First-principles data

tetragonal RbInH2 [No. 141] was studied in GW (G0W0 from r²SCAN), where its calculated E_gap equals 1.4 eV.

Within r²SCAN+rVV10, tetragonal TlF [No. 129] is found to have an E_exf of 20.5 meV/Å².

La4Te3I2 [P-3m1] was studied in vdW-DF3-opt2, where its mass per unit volume equals 6.13 g cm⁻³ and its N(EF) equals 0.548 per eV per atom.

B20 CrGe [No. 198] was studied in DFT (PBE), where its heat of formation equals 0.0 eV/atom.